| Compound | Symmetry | Theory | Remark | Maximum zone-center phonon frequency (no LO-TO splitting) [cm⁻¹] |
|---|---|---|---|---|
| tetragonal Ba$_{2}$GaSbO$_{6}$ | No. 123 | SevenNet-l3i5 (machine-learned potential) | without LO-TO splitting | 609 |